Computed values

At the r2SCAN, for one domain at 0 K level, the barium neodymium yttrium oxide Ba₃Nd₂Y₂O₉ [R32] shows an absolute c-axis piezoelectric strain coefficient d33 of 0.0 pC/N.
At the PBEsol, for one domain at 0 K level, Sr3Ga3Si2AsO14 [P321] shows an absolute c-axis piezoelectric strain coefficient d33 of 0.0 pC/N.
According to a symmetry test for piezoelectricity, SrLiIBr₂ [P6₃/mmc] has an absolute c-axis piezoelectric strain coefficient d33 of 0.0 pC/N, a maximum electromechanical coupling coefficient k_t² of 0.0 %, a highest longitudinal piezoelectric charge constant of 0.0 pC/N, a maximum longitudinal piezoelectric stress coefficient of 0.00 C m⁻², a maximum effective transverse piezoelectric coefficient e31,f of 0.00 C m⁻² and a largest g33 over all crystal orientations of 0 mV m/N.
According to r2SCAN, for one domain at 0 K, the sodium holmium titanium oxide NaHoTi₂O₆ [Pm] has an absolute c-axis piezoelectric strain coefficient d33 of 12.4 pC/N.